Task: estimate the DFT-r2SCAN result for the (310) face of HfNbO4 (space group I41md, #109) (2 O termination above 2 O, HfNb and 2 O, from the bulk band edges).
Answer: ionization potential (IP) 4.07 eV